First-principles data

HgGe2SnS4 [Cmmm] was studied in HSE06 (remark: doubtful: it includes the strain energy of another functional's geometry), where its heat of formation equals -0.11 eV/atom.
Within HSE06, CrPtF6 [P-1] (ferromagnetic) is found to have a net magnetic moment μ of 0.25 μB/atom.